{"compound": "Hg3STe2", "space_group": "P3m1", "system": "Ga substituting for Hg (next to 4 Te), 1 in 12", "method": "DFT (r2SCAN)", "lattice constant a [Å]": 4.489, "lattice constant c [Å]": 11.03, "mean distance from the doped site to its 4 nearest neighbours [Å]": 2.670, "change in volume per atom [%]": -0.819}
{"compound": "NbMoSe₄", "space_group": "P3̄m1, No. 164", "method": "PBE+D3(BJ)", "lattice constant a [Å]": 3.349, "lattice constant c [Å]": 25.28}
{"compound": "Mn5Si3-type pentatantalum trisilicide", "system": "molybdenum dopant on a tantalum site (8-fold site), 1/20 substitution", "method": "DFT (PBEsol)", "lattice constant a [Å]": 7.459, "lattice constant c [Å]": 5.202, "mean distance from the doped site to its 8 nearest neighbours [Å]": 2.596, "change in volume per atom [%]": -0.587}
{"compound": "Ca₂AsCl", "space_group": "P3m1, No. 156", "system": "scandium dopant on a calcium site (6-fold site), biaxially strained by +1.5% in the ordered crystal's own (0001) plane, 1 out of 18", "method": "DFT (PBEsol)", "lattice constant a [Å]": 4.377, "lattice constant c [Å]": 7.110, "mean distance from the doped site to its 6 nearest neighbours [Å]": 2.807, "change in volume per atom [%]": -0.647}
{"compound": "zincblende boron nitride", "method": "DFT (PBE)", "lattice constant a [Å]": 3.624, "experiment": "a = 3.615 Å (zincblende, 298 K)"}
{"compound": "CsCl-type VMn", "system": "molybdenum dopant on a manganese site, doped with 25% molybdenum", "method": "DFT (PBE)", "lattice constant a [Å]": 2.934, "mean distance from the doped site to its 8 nearest neighbours [Å]": 2.541}
{"compound": "Ni2In3", "system": "(0001) film, about 10 Å thick", "method": "DFT (PBEsol)", "lattice constant a [Å]": 4.349, "mean distance to the nearest neighbour [Å]": 2.617, "height between the outermost atoms [Å]": 8.945}
{"compound": "Cu₃In₂AlO₆", "space_group": "C2/m, No. 12", "method": "DFT (PBE)", "lattice constant a [Å]": 5.541, "lattice constant b [Å]": 9.617, "lattice constant c [Å]": 6.075, "density [g/cm³]": 5.857, "mean distance to the nearest neighbour [Å]": 1.926, "β of the conventional cell [°]": 107.9}
{"compound": "TaNbP₂", "space_group": "Imm2, No. 44", "system": "subjected to +0.5% equibiaxial strain parallel to (010), a {100} plane of the underlying tetragonal lattice", "method": "DFT-LDA", "lattice constant a [Å]": 3.283, "lattice constant b [Å]": 3.311, "lattice constant c [Å]": 11.30}
{"compound": "C11b Hf₂Cu", "system": "-0.8% biaxial strain in the (001) plane", "method": "DFT (PBEsol)", "lattice constant a [Å]": 3.109, "lattice constant c [Å]": 11.13, "experiment": "unstrained Hf2Cu (C11b, I4/mmm): a = 3.164, c = 11.153 Å"}
{"compound": "BaAgAs", "space_group": "P6₃/mmc, No. 194", "system": "selenium dopant on an arsenic site, 1/8 substitution", "method": "DFT (r2SCAN)", "lattice constant a [Å]": 4.630, "lattice constant c [Å]": 9.041, "mean distance from the doped site to its 3 nearest neighbours [Å]": 2.826, "change in volume per atom [%]": 0.620}
{"compound": "Sn₃N₄ (tritin tetranitride)", "space_group": "P31c, No. 159", "system": "cerium dopant on a tin site (site 1 of 2), 1/12 substitution", "method": "DFT (PBEsol)", "lattice constant a [Å]": 9.162, "lattice constant c [Å]": 6.650, "mean distance from the doped site to its 4 nearest neighbours [Å]": 2.195, "change in volume per atom [%]": 1.871}
{"compound": "GeSi3O8", "space_group": "P2/m", "method": "DFT (PBEsol)", "lattice constant a [Å]": 4.248, "lattice constant b [Å]": 2.734, "lattice constant c [Å]": 8.518}
{"compound": "SnSSe", "system": "atomically thin sheet", "method": "DFT-LDA", "lattice constant a [Å]": 3.690, "height between the outermost atoms [Å]": 3.042}
{"compound": "GaAlNAs", "space_group": "P3m1, No. 156", "system": "beryllium dopant on an aluminum site, biaxially strained by -1% in the ordered crystal's own (0001) plane, 1 out of 9", "method": "DFT (PBEsol)", "lattice constant a [Å]": 3.525, "lattice constant c [Å]": 5.973, "mean distance from the doped site to its nearest neighbour [Å]": 1.683, "change in volume per atom [%]": -0.627}
{"compound": "NaScO₂", "space_group": "R3̄m, No. 166", "system": "hafnium dopant on a scandium site, biaxial ε∥ = +4.5% on (0001), 14.3% Hf", "method": "DFT (PBEsol)", "lattice constant a [Å]": 3.292, "lattice constant c [Å]": 15.95, "mean distance from the doped site to its 6 nearest neighbours [Å]": 2.136, "change in volume per atom [%]": 0.383}
{"compound": "Sc₂O₃ (scandium sesquioxide)", "space_group": "R3̄c, No. 167", "method": "DFT (PBE)", "lattice constant a [Å]": 5.361, "lattice constant c [Å]": 14.33, "density [g/cm³]": 3.853, "mean distance to the nearest neighbour [Å]": 2.074, "mean distance from Sc to its 6 nearest neighbours [Å]": 2.143, "experiment": "Sc2O3 (cubic, Ia-3): density = 3.86 g/cm³ (293 K)"}
{"compound": "ScGaO3", "space_group": "C2/m", "method": "DFT (PBE)", "lattice constant a [Å]": 12.98, "lattice constant b [Å]": 3.198, "lattice constant c [Å]": 6.013, "density [g/cm³]": 4.433, "mean distance to the nearest neighbour [Å]": 1.909, "β of the conventional cell [°]": 102.4}
{"compound": "Ti₄BNS₂", "space_group": "P3̄m1, No. 164", "method": "DFT (PBEsol)", "lattice constant a [Å]": 3.194, "lattice constant c [Å]": 11.12}
{"compound": "Sc₃InN₄", "space_group": "Cmmm, No. 65", "system": "aluminum dopant on an indium site, 1/4 substitution", "method": "DFT (PBEsol)", "lattice constant a [Å]": 6.308, "lattice constant b [Å]": 9.015, "lattice constant c [Å]": 3.180, "mean distance from the doped site to its 6 nearest neighbours [Å]": 2.162, "change in volume per atom [%]": -2.134}
{"compound": "ZrTiSi₂", "space_group": "Pmc2₁, No. 26", "method": "DFT (PBEsol)", "lattice constant a [Å]": 3.701, "lattice constant b [Å]": 5.139, "lattice constant c [Å]": 6.739}
{"compound": "B2 PdCu", "method": "DFT (PBE)", "lattice constant a [Å]": 3.015, "density [g/cm³]": 10.29, "mean distance to the nearest neighbour [Å]": 2.611, "shortest distance between two atoms [Å]": 2.611, "experiment": "a = 2.99 Å (CsCl type)"}
{"compound": "Hg4SeS3", "space_group": "P-43m", "method": "DFT (PBEsol)", "lattice constant a [Å]": 5.953}
{"compound": "Sc₂InN₃", "space_group": "P3̄m1, No. 164", "method": "DFT (PBE)", "lattice constant a [Å]": 3.251, "lattice constant c [Å]": 7.861, "density [g/cm³]": 5.694, "mean distance to the nearest neighbour [Å]": 2.270, "mean distance from In to its 6 nearest neighbours [Å]": 2.335}
{"compound": "TiSnS₄", "space_group": "Imma, No. 74", "method": "DFT (PBEsol)", "lattice constant a [Å]": 6.855, "lattice constant b [Å]": 7.295, "lattice constant c [Å]": 10.15, "density [g/cm³]": 3.858, "mean distance to the nearest neighbour [Å]": 2.455, "shortest distance between two atoms [Å]": 2.419}
{"compound": "Zn₂PI", "space_group": "R3m, No. 160", "system": "germanium dopant on a phosphorus site, 1/7 substitution", "method": "DFT (PBEsol)", "lattice constant a [Å]": 4.037, "lattice constant c [Å]": 21.60, "mean distance from the doped site to its 4 nearest neighbours [Å]": 2.403, "change in volume per atom [%]": 1.274}
{"compound": "InBSb2", "space_group": "P-4m2", "system": "Ge substituting for In, 1 in 8", "method": "DFT (r2SCAN)", "lattice constant a [Å]": 4.089, "lattice constant c [Å]": 6.155, "mean distance from the doped site to its 4 nearest neighbours [Å]": 2.670, "change in volume per atom [%]": -0.859}
{"compound": "Sb", "space_group": "C2/m", "system": "Sn substituting for Sb, under -1% of biaxial strain in the (10-10) plane, 12.5% Sn", "method": "DFT (PBE)", "lattice constant a [Å]": 7.552, "lattice constant b [Å]": 4.335, "lattice constant c [Å]": 4.534, "mean distance from the doped site to its 3 nearest neighbours [Å]": 2.997, "change in volume per atom [%]": -1.224}
{"compound": "GaAl₃O₆", "space_group": "R3̄, No. 148", "system": "germanium dopant on a gallium site, 1/4 substitution", "method": "DFT (PBE)", "lattice constant a [Å]": 4.954, "lattice constant c [Å]": 13.73, "mean distance from the doped site to its 6 nearest neighbours [Å]": 2.090, "change in volume per atom [%]": 1.339}
{"compound": "WMoO₆", "space_group": "P2₁/m, No. 11", "system": "nitrogen dopant on an oxygen site (site 2 of 6), doped with 4.17% nitrogen", "method": "rev-vdW-DF2", "lattice constant a [Å]": 3.851, "lattice constant b [Å]": 3.739, "lattice constant c [Å]": 14.24, "mean distance from the doped site to its nearest neighbour [Å]": 1.740, "change in volume per atom [%]": 0.537}
{"compound": "6H-cadmium diiodide", "space_group": "P3m1, No. 156", "system": "selenium dopant on an iodine site (site 3 of 6), doped with 16.7% selenium", "method": "PBE+D3(BJ)", "lattice constant a [Å]": 4.200, "lattice constant c [Å]": 19.64, "mean distance from the doped site to its 3 nearest neighbours [Å]": 2.737, "change in volume per atom [%]": -6.095}
{"compound": "α-GeTe", "space_group": "R3m", "system": "I substituting for Te, 1 in 16", "method": "DFT (PBEsol)", "lattice constant a [Å]": 4.152, "lattice constant c [Å]": 10.47, "mean distance from the doped site to its 6 nearest neighbours [Å]": 3.079, "change in volume per atom [%]": 0.088}